First-principles data

CSi3 in P3m1; HSE06; average DOS within approximately ±0.2 eV of the Fermi level 0.125 states/eV per atom
GaMnRh2 in Fm-3m, +0.75% uniaxial strain along [001]; LDA+SOC; average DOS within approximately ±0.2 eV of the Fermi level 0.619 states/eV per atom; maximum spin magnetic moment on a single atom 3.288 μB; largest absolute orbital contribution to an atom's magnetic moment 0.037 μB